First-principles data

With r2SCAN-D4/SMD//B3LYP-D4, we obtain for the aqueous cleavage of the Si-C bond of Si(OH)3-CH2CH2SiH3 (a cluster model of SiC or SiCO) by OH⁻ (3 further explicit waters, etchant at 1 mol/L, associative path) (remark: this method missed its lab check) a relative Gibbs energy of the pre-reactive complex (25 °C, separated reactants as zero) of -17.7 kJ/mol, a Gibbs energy of activation Δ‡G for TS1 measured from the isolated reactants (formation of the Si-O bond, 25 °C) of 50.7 kJ/mol, a G(adduct intermediate) − G(separated reactants) at 25 °C of 31.6 kJ/mol, a free energy of the second transition state (Si–C bond breaking and hydrogen transfer) relative to the isolated reactants at 25 °C of 124.7 kJ/mol and a relative free energy of the product complex (PC) at 25 °C, with the sum of the isolated reactants set to zero of -109.7 kJ/mol.
Calculations on the aqueous cleavage of the Si-N bond of Si(NH2)3-NH2 (a cluster model of silicon nitride) by HF with acetic acid (3 further explicit waters, etchant at 1 mol/L, its parts already together, associative path) with ωB97M-V/SMD//B3LYP-D4 (remark: this method missed its lab check) yield a relative Gibbs energy of the pre-reactive complex (25 °C, separated reactants as zero) of -12.9 kJ/mol, a Gibbs energy of activation Δ‡G for TS1 measured from the isolated reactants (formation of the Si-F bond, 25 °C) of -4.4 kJ/mol, a ΔG of the first intermediate (adduct) vs. separated reactants at 25 °C of -49.2 kJ/mol, a free energy of intermediate 2 (an adduct) with respect to the isolated reactants at 25 °C of -76.6 kJ/mol, a Gibbs free energy change for forming the third intermediate (adduct) from the isolated reactants at 25 °C of -39.4 kJ/mol and a ΔG of adduct intermediate IM4 with respect to the separate reactants at 25 °C of -59.9 kJ/mol.
With ωB97M-V/C-PCM//B3LYP-D4, we obtain for the aqueous cleavage of the Ge-H bond of GeH(GeH3)2-H (a cluster model of germanium) by F⁻ (3 further explicit waters, etchant at 1 mol/L, direct path with no adduct) (remark: this method missed its lab check) a relative Gibbs energy of the pre-reactive complex (25 °C, separated reactants as zero) of 46.1 kJ/mol, a Gibbs free energy of activation for Ge–F bond formation, Ge–H bond cleavage and H transfer at 25 °C relative to the separated reactants of 174.4 kJ/mol and a relative free energy of the product complex (PC) at 25 °C, with the sum of the isolated reactants set to zero of 52.4 kJ/mol.
Calculations on the aqueous cleavage of the Si-N bond of Si(OH)3-NHBH2 (a cluster model of SiBN) by OH⁻ (3 further explicit waters, etchant at 1 mol/L, associative path) with r2SCAN-D4/SMD//B3LYP-D4 (remark: this method missed its lab check) yield a relative Gibbs energy of the pre-reactive complex (25 °C, separated reactants as zero) of -19.4 kJ/mol, a Gibbs energy of activation Δ‡G for TS1 measured from the isolated reactants (formation of the Si-O bond, 25 °C) of 39.8 kJ/mol, a G(adduct intermediate) − G(separated reactants) at 25 °C of 12.9 kJ/mol, a relative Gibbs energy of TS2 (Si-N cleavage and H transfer, 25 °C, separated reactants = 0) of 53.9 kJ/mol and a relative free energy of the product complex (PC) at 25 °C, with the sum of the isolated reactants set to zero of -61.3 kJ/mol.
Calculations on the aqueous cleavage of the Hf-O bond of Hf(OH)3-OTi(OH)3 (a cluster model of doped or mixed HfO2) by OH⁻ (explicit solvation by 3 extra waters, 1 molar etchant, hydrolytic mechanism) with r2SCAN-D4/SMD//B3LYP-D4 (remark: this method missed its lab check; includes the metal's uptake of water; the metal may hold too few waters; forms with a further bridge, which can be much lower, were left out) yield a relative Gibbs energy of the pre-reactive complex (25 °C, separated reactants as zero) of -91.8 kJ/mol, a Gibbs energy of the activated complex for hafnium–oxygen bond rupture minus that of the isolated reactants at 25 °C of -27.7 kJ/mol and a relative free energy of the product complex (PC) at 25 °C, with the sum of the isolated reactants set to zero of -55.4 kJ/mol.
With ωB97M-V/C-PCM//B3LYP-D4, we obtain for the HF2⁻-induced splitting of the Si–N bond of the water-solvated silicon nitride cluster Si(NHSiH3)(NH2)2-NH2 (extra explicit waters: 3, etchant: 1 M, mechanism: associative) (remark: this method missed its lab check) a relative Gibbs energy of the pre-reactive complex (25 °C, separated reactants as zero) of 34.2 kJ/mol, a Gibbs energy of activation Δ‡G for TS1 measured from the isolated reactants (formation of the Si-F bond, 25 °C) of 47.4 kJ/mol, a G(adduct intermediate) − G(separated reactants) at 25 °C of -9.7 kJ/mol, a ΔG of TS2 vs. separated reactants (Si–N cleavage, 25 °C) of -1.7 kJ/mol and a relative free energy of the product complex (PC) at 25 °C, with the sum of the isolated reactants set to zero of -16.7 kJ/mol.
With ωB97M-V/C-PCM//B3LYP-D4, we obtain for the aqueous etch step in which water breaks the Ge-O bond of GeF3-OSiH3 (cluster model for SiGe oxide) (3 additional explicit water molecules, pure water, associative mechanism) (remark: this method missed its lab check) a relative Gibbs energy of the pre-reactive complex (25 °C, separated reactants as zero) of 33.6 kJ/mol, a ΔG of the first intermediate (adduct) vs. separated reactants at 25 °C of -28.2 kJ/mol, a relative free energy of TS2 at 25 °C (Ge-O bond formation, separated reactants taken as zero) of -22.5 kJ/mol, a free energy of intermediate 2 (an adduct) with respect to the isolated reactants at 25 °C of -46.6 kJ/mol, a Gibbs free energy change at 25 °C from the separated reactants to the third transition state (2 H transfers) of -16.6 kJ/mol and a Gibbs free energy change for forming the third intermediate (adduct) from the isolated reactants at 25 °C of -28.9 kJ/mol.
Calculations on hydrolytic Si–N scission by H3O⁺(aq) in SiH(NH2)2-NHSiH3 (H-rich nitride/polysilazane cluster model) (extra explicit waters: 3, etchant: 1 M, mechanism: associative) with ωB97M-V/C-PCM//B3LYP-D4 (remark: this method missed its lab check) yield a relative Gibbs energy of the pre-reactive complex (25 °C, separated reactants as zero) of -15.8 kJ/mol, a Gibbs energy of activation Δ‡G for TS1 measured from the isolated reactants (formation of the Si-O bond, 25 °C) of -4.6 kJ/mol, a ΔG of the first intermediate (adduct) vs. separated reactants at 25 °C of -28.2 kJ/mol, a free energy of intermediate 2 (an adduct) with respect to the isolated reactants at 25 °C of 2.6 kJ/mol, a Gibbs free energy change for forming the third intermediate (adduct) from the isolated reactants at 25 °C of -73.5 kJ/mol and a Gibbs free energy of TS4 (Si–O bond formation) relative to the separated reactants at 25 °C of -32.1 kJ/mol.
Calculations on the aqueous cleavage of the Ge-S bond of Ge(OH)3-SGeH3 (a cluster model of sulfur-passivated germanium) by HF with H3O⁺ (associative reaction path, 1 M etchant as a preformed complex, 3 added explicit waters) with PBE0-D3(BJ)/SMD//B3LYP-D4 (remark: this method missed its lab check) yield a relative Gibbs energy of the pre-reactive complex (25 °C, separated reactants as zero) of 11.7 kJ/mol, a ΔG of the first intermediate (adduct) vs. separated reactants at 25 °C of 47.3 kJ/mol, a TS2 free energy referenced to the free reactants (H-transfer step, T = 25 °C) of 66.4 kJ/mol, a free energy of intermediate 2 (an adduct) with respect to the isolated reactants at 25 °C of 57.1 kJ/mol and a relative free energy of the product complex (PC) at 25 °C, with the sum of the isolated reactants set to zero of 40.9 kJ/mol.
Calculations on OH⁻-mediated Zr–O bond scission in the ZrO2 model cluster ZrF3-OZr(OH)3 in water (explicit solvation by 3 extra waters, 1 molar etchant, hydrolytic mechanism) with LC-ωPBE-D3(BJ)/SMD//B3LYP-D4 (remark: this method missed its lab check; includes the metal's uptake of water; the metal may hold too few waters; forms with a further bridge, which can be much lower, were left out) yield a relative Gibbs energy of the pre-reactive complex (25 °C, separated reactants as zero) of -127.8 kJ/mol, a Gibbs energy of the activated complex for zirconium–oxygen bond rupture minus that of the isolated reactants at 25 °C of -68.1 kJ/mol and a relative free energy of the product complex (PC) at 25 °C, with the sum of the isolated reactants set to zero of -113.3 kJ/mol.
Calculations on the aqueous etch step in which water, assisted by NH3, cleaves the Si-Si bond of the Si cluster model Si(OH)3-SiH3 (extra explicit waters: 3, etchant: 1 M, mechanism: associative) with DLPNO-CCSD(T)/CBS//B3LYP-D4 plus ωB97M-V/SMD solvation (remark: this method missed its lab check) yield a relative Gibbs energy of the pre-reactive complex (25 °C, separated reactants as zero) of 19.0 kJ/mol, a Gibbs energy of activation Δ‡G for TS1 measured from the isolated reactants (formation of the Si-O bond, 25 °C) of 73.4 kJ/mol, a ΔG of the first intermediate (adduct) vs. separated reactants at 25 °C of 54.7 kJ/mol, a ΔG(separated reactants → TS2) for Si–Si bond cleavage at 25 °C of 63.9 kJ/mol, a Gibbs free energy change at 25 °C from the separated reactants to the second intermediate, with the bond broken and a new group bonded to the central atom of 30.4 kJ/mol and a Gibbs free energy change at 25 °C from the isolated reactants to the third transition state (transfer of hydrogen) of 36.3 kJ/mol.
Calculations on the aqueous cleavage of the Zn-O bond of Zn(OH)(H2O)2-OZn(OH)(H2O)2 (a cluster model of an oxide of In, Ga, Zn or Sn, such as IGZO or ITO) by oxalic acid (3 further explicit waters, etchant at 1 mol/L, a path on which the metal first binds the new group) with r2SCAN-D4/SMD//B3LYP-D4 (remark: this method missed its lab check; includes the metal's uptake of water; the metal may hold too few waters; forms with a further bridge, which can be much lower, were left out) yield a relative Gibbs energy of the pre-reactive complex (25 °C, separated reactants as zero) of -82.2 kJ/mol, a Gibbs energy of activation Δ‡G for TS1 measured from the isolated reactants (formation of the Zn-O bond, 25 °C) of -69.6 kJ/mol, a relative Gibbs energy of intermediate 1 (bond intact, new group other than H2O on the metal center, 25 °C, separated reactants = 0) of -89.6 kJ/mol, a relative free energy of TS2 at 25 °C (Zn-O bond formation, separated reactants taken as zero) of -77.2 kJ/mol, a Gibbs free energy change at 25 °C from the separated reactants to the second intermediate, with the bond intact and a new non-water ligand on the metal center of -103.4 kJ/mol and a Gibbs energy ΔG of the Zn–O bond-breaking transition state TS3 at 25 °C referenced to infinitely separated reactants of -80.1 kJ/mol.
With DLPNO-CCSD(T)/CBS//B3LYP-D4 plus ωB97M-V/SMD solvation, we obtain for the aqueous cleavage of the Si-O bond of Si(OH)3-OCH3 (a cluster model of deposited SiO2) by HF2⁻ (extra explicit waters: 3, etchant: 1 M, mechanism: associative) (remark: this method missed its lab check) a relative Gibbs energy of the pre-reactive complex (25 °C, separated reactants as zero) of 9.3 kJ/mol, a ΔG at 25 °C from the separated reactants to the first transition state (Si–F bond formation with hydrogen transfer) of 41.2 kJ/mol, a ΔG of the first intermediate (adduct) vs. separated reactants at 25 °C of 21.6 kJ/mol, a TS2 free energy referenced to the free reactants (H-transfer step, T = 25 °C) of 60.6 kJ/mol, a free energy of intermediate 2 (an adduct) with respect to the isolated reactants at 25 °C of 13.0 kJ/mol and a Gibbs energy ΔG of the Si–O bond-breaking transition state TS3 at 25 °C referenced to infinitely separated reactants of 16.3 kJ/mol.
Calculations on OH⁻-mediated Si–Ge bond scission in the SiGe model cluster SiF3-GeH3 in water (extra explicit waters: 3, etchant: 1 M, mechanism: associative) with ωB97M-V/SMD//B3LYP-D4 (remark: this method missed its lab check) yield a relative Gibbs energy of the pre-reactive complex (25 °C, separated reactants as zero) of 32.6 kJ/mol, a ΔG of the first intermediate (adduct) vs. separated reactants at 25 °C of 18.8 kJ/mol, a free energy of intermediate 2 (an adduct) with respect to the isolated reactants at 25 °C of -69.7 kJ/mol, a Gibbs energy ΔG of the Si–Ge bond-breaking transition state TS3 at 25 °C referenced to infinitely separated reactants of -19.4 kJ/mol, a G_rel of intermediate 3 (bond cleaved, new substituent on the central atom, 25 °C, zero at isolated reactants) of -36.9 kJ/mol and a Gibbs energy of the fourth intermediate relative to the separated reactants (with the bond broken and a new group on the center, 25 °C) of -42.2 kJ/mol.
With LC-ωPBE-D3(BJ)/SMD//B3LYP-D4, we obtain for the aqueous cleavage of the In-O bond of In(OH)2(H2O)-OSn(OH)3 (a cluster model of an oxide of In, Ga, Zn or Sn, such as IGZO or ITO) by oxalic acid (3 additional explicit water molecules, 1 M etchant, pathway in which the metal first binds the incoming group) (remark: this method missed its lab check; includes the metal's uptake of water; the metal may hold too few waters; forms with a further bridge, which can be much lower, were left out) a relative Gibbs energy of the pre-reactive complex (25 °C, separated reactants as zero) of -10.0 kJ/mol, a Gibbs energy of activation Δ‡G for TS1 measured from the isolated reactants (formation of the In-O bond, 25 °C) of 33.5 kJ/mol, a relative Gibbs energy of intermediate 1 (bond intact, new group other than H2O on the metal center, 25 °C, separated reactants = 0) of -57.8 kJ/mol, a Gibbs free energy change at 25 °C from the separated reactants to the second intermediate, with the bond intact and a new non-water ligand on the metal center of -73.5 kJ/mol, a Gibbs energy ΔG of the In–O bond-breaking transition state TS3 at 25 °C referenced to infinitely separated reactants of -23.1 kJ/mol and a relative free energy of the product complex (PC) at 25 °C, with the sum of the isolated reactants set to zero of -31.9 kJ/mol.
Calculations on Si–O bond cleavage in Si(OSiH3)(OH)2-OSiH3 (SiO2 cluster model) by HF2⁻ and NH4⁺ in aqueous solution (associative reaction path, 1 M etchant as a preformed complex, 3 added explicit waters) with PBE0-D3(BJ)/SMD//B3LYP-D4 (remark: this method missed its lab check) yield a relative Gibbs energy of the pre-reactive complex (25 °C, separated reactants as zero) of 9.2 kJ/mol, a Gibbs energy of activation Δ‡G for TS1 measured from the isolated reactants (formation of the Si-F bond, 25 °C) of 57.5 kJ/mol, a ΔG of the first intermediate (adduct) vs. separated reactants at 25 °C of 34.1 kJ/mol, a free energy of intermediate 2 (an adduct) with respect to the isolated reactants at 25 °C of 43.5 kJ/mol and a relative free energy of the product complex (PC) at 25 °C, with the sum of the isolated reactants set to zero of 15.1 kJ/mol.